DD-r2SCANH with spin-orbit coupling gives Nb3TiO6 in R-3 an Eg^dir − Eg (DD-r2SCANH) of 0.16 eV.
r2SCAN gives PdEuSb in Pnma an E_form of -1.07 eV per atom.
PBE gives In8Ir3 in Pm-3m an E_form of -0.11 eV per atom.
r2SCAN predicts that Sn2Au2Na in I4/mmm has a density ρ of 8.65 g/cm^3, an E_coh per atom of 3.07 eV per atom and a DOS at EF of 0.39 per eV per atom.
r2SCAN+U predicts that Cr4CoO10 in P4_2/mnm has a density ρ of 5.09 g/cm^3, an E_compound − E_competing phases of 43 meV/atom and a DOS at EF of 0.16 per eV per atom.
r2SCAN predicts that InMgLi2 in Fm-3m has a density ρ of 3.42 g/cm^3, an E_compound − E_competing phases of 19 meV/atom, an E_coh per atom of 2.09 eV per atom and a DOS at EF of 0.29 per eV per atom.
PBEsol+DMFT at 600 K gives TaFe3Ca4O12 in P-1 (double counting: following, kelvin: 600) a magnetic-ion contribution to the states at the poorer edge of that gap of 6 %.
r2SCAN+D4 predicts that arsenic trifluoride (AsF3) in R3m has a magnetization M of 0.00 Bohr magnetons per atom.
r2SCAN+rVV10 predicts that Ba2OBr2 in Ibam has a magnetization M of 0.00 Bohr magnetons per atom.
In the lab, Na6Si2O7 (phase not stated) shows a formation enthalpy of -3632 kJ/mol (298 K). a learned potential, on a structure that the potential relaxed and DFT didn't gives sodium pyrosilicate (Na6Si2O7) in C2/m a MLIP-relaxed volume (no DFT relaxation) of 14.29 Å³/atom, a ΔEf with both energy and relaxation from an ML potential instead of DFT of -2.402 eV per atom and a MLIP energy above competing phases (MLIP-relaxed structure, no DFT relaxation) of 96 meV/atom.
PBE predicts that SiB4CP4 in R3m has a modulus of rigidity of 160 GPa and a Young's modulus of elasticity of 365 GPa.
r2SCAN+rVV10 predicts that FeCuCl6 in P2/c has a maximum atomic magnetic moment μ_max of 3.96 Bohr magnetons and a Js of 0.46 T.
r2SCAN gives MnAg2F6 in P-3m1 a volume of 12.2 Å³/atom.
r2SCAN+U predicts that CrGaFe2O6 in Pc has a volume of 9.9 Å³/atom.
r2SCAN+rVV10 predicts that TaOCl3 in P4_2/mnm has a density ρ of 4.46 g/cm^3, an E_compound − E_competing phases of -15 meV/atom and an E_coh per atom of 5.11 eV per atom.
PBE predicts that K2CrF6 in Fm-3m has a maximum atomic magnetic moment μ_max of 1.58 Bohr magnetons, a Js of 0.16 T and an energy of the lowest non-ferromagnetic order relative to the ferromagnetic state of 2 meV per magnetic atom.
r2SCAN predicts that RhK4O4 in I4/m has a density ρ of 3.28 g/cm^3, an E_compound − E_competing phases of -80 meV/atom and an E_coh per atom of 3.57 eV per atom.
PBE predicts that MgHo2Si2 in P4/mbm has a volume of 21.4 Å³/atom.
r2SCAN+rVV10 predicts that GdHSe2 in Cmc2_1 has a calculated direct band gap of 2.34 eV.
PBE gives CsCrTe2 in R-3m a volume of 33.1 Å³/atom.
r2SCAN predicts that Os3LuB2 in P6/mmm has a compression modulus of 280 GPa.
PBE predicts that AlCu2BS4 in I-4 has a density ρ of 3.70 g/cm^3, an E_compound − E_competing phases of 9 meV/atom and an E_coh per atom of 4.19 eV per atom.
r2SCAN predicts that Ag2HfCl4F2 in Fmmm has an E_form of -1.91 eV per atom.
r2SCAN gives Sn4In5Sc3 in Pmmm a volume of 23.3 Å³/atom.
r2SCAN+U+rVV10 gives MnTl4Br6 in Im-3m a volume of 36.2 Å³/atom.
r2SCAN+rVV10 gives K5Cu2Cl8 in Immm (remark: the magnetic order is undecided) a magnetization M of 0.07 Bohr magnetons per atom.
r2SCAN predicts that Fe3NaO2N2 in Pc has an E_form of -0.88 eV per atom.
r2SCAN+rVV10 gives TaRbSe3 in R3m an E_form of -1.08 eV per atom.
PBEsol gives ReSb2O5 in C2 a density ρ of 7.75 g/cm^3.
r2SCAN predicts that Al3ZnLa2 in R-3m has a density ρ of 5.35 g/cm^3, an E_coh per atom of 3.85 eV per atom and a DOS at EF of 0.466 per eV per atom.
r2SCAN gives KAuS2 in C2/m a volume of 27.9 Å³/atom.
r2SCAN gives Ho2NiPt7 in I4/mmm (remark: 4f moments left out; the magnetic order is undecided) a magnetization M of 0.16 Bohr magnetons per atom.